Simulation summary

With r²SCAN+U, we obtain for CaLaFe2O6 [Pmn21] a C<sub>44</sub> of 71.3 GPa, a C<sub>55</sub> of 81.2 GPa and a C<sub>66</sub> of 90.5 GPa.

Calculations on Pd7SnAs2 [I4/mmm] with r2SCAN meta-GGA yield an unscreened plasma frequency of 4.08 eV, a Fermi velocity v<sub>F</sub> (rms) of 4.21 ×10⁵ m/s, a product of electrical resistivity ρ and carrier mean free path λ of 14.7 ×10⁻¹⁶ Ω m², a lowest Drude plasma frequency of 3.56 eV, an ω<sub>p</sub>,max of 4.31 eV and a ρ<sub>0λ</sub> along the best axis of 12.4 ×10⁻¹⁶ Ω m².

With r2SCAN meta-GGA, we obtain for tetragonal La<sub>2</sub>Pd<sub>4</sub>Al<sub>3</sub>Ge [P-4m2] an imaginary dielectric function ε<sub>2</sub> (interband only) at 0.5 eV of 89, an imaginary dielectric function ε<sub>2</sub> (interband only) at 0.75 eV of 60, an imaginary dielectric function ε<sub>2</sub> (interband only) at 1 eV of 36, an imaginary dielectric function ε<sub>2</sub> (interband only) at 1.25 eV of 26, an imaginary dielectric function ε<sub>2</sub> (interband only) at 1.5 eV of 19 and an imaginary dielectric function ε<sub>2</sub> (interband only) at 2 eV of 13.

Calculations on hexagonal Sn<sub>5</sub>Bi [P6/mmm] with r2SCAN meta-GGA yield an unscreened plasma frequency of 8.97 eV, a Fermi velocity v<sub>F</sub> (rms) of 13.6 ×10⁵ m/s, a product of electrical resistivity ρ and carrier mean free path λ of 8.54 ×10⁻¹⁶ Ω m², a lowest Drude plasma frequency of 8.43 eV, an ω<sub>p</sub>,max of 9.23 eV and a ρ<sub>0λ</sub> along the best axis of 8.28 ×10⁻¹⁶ Ω m².